Computed values

| formula | space group | case | functional | remark | result |
|---|---|---|---|---|---|
| TiCo4Ga3 | I4/mmm | - | DFT (r2SCAN) | - | bulk modulus K 178 GPa |
| B2 La4 N5 | C2/m, monoclinic | (11-1)-oriented surface | DFT (r2SCAN) | - | workfunction 2.3 eV |
| B1 Ga35 N36 | P3m1, trigonal | - | r2SCANh | - | calculated band gap 3.2 eV |
| Co3SnB (cobalt tin boride) | Pm-3m, cubic | - | DFT (r2SCAN) | - | highest magnetic moment on any atom 1.01 μ_B; volume magnetization μ0M 0.57 T; absolute spin polarisation at the Fermi level 14 %; E(lowest non-FM order) − E(FM) 18 meV per magnetic atom |
| Ruddlesden-Popper Ba2ZrO4 | I4/mmm | interstitial B | DFT (r2SCAN) | with one O atom pushed out of its site | binding energy of a single interstitial B atom -3.11 eV; relaxation volume of one B interstitial 18.1 Å^3 |
| B3 In1 O6 | C2, monoclinic | - | DFT (r2SCAN) | - | surface oxygen vacancy formation energy 4.36 eV |
| Ca7 Nb8 O32 Ra1 | P1, triclinic | - | DFT (r2SCAN) | - | E_form -2.8 eV atom⁻¹ |
| chalcopyrite BeSiAs2 | I-42d, tetragonal | (110)-oriented surface | r2SCAN+rVV10 | - | semilocal EA 4.09 eV; ionization energy (IE) calculated with a semilocal XC functional 5.37 eV |